Computed values

L12 PtAu3; r²SCAN; ρ_calc: 19.26 g/cm³; mean nearest-neighbor separation: 2.883 Å; unit cell dimension a: 4.077 Å; mean nearest-neighbour (NN) distance of platinum for a coordination number of 12: 2.883 Å; mean nearest-neighbour (NN) distance of gold for a coordination number of 12: 2.883 Å
triclinic ZrS2Br2 [#2]; HISS; computed minimum direct band gap: 2.736 eV; hole conductivity effective mass (directional harmonic mean): 1.589 mₑ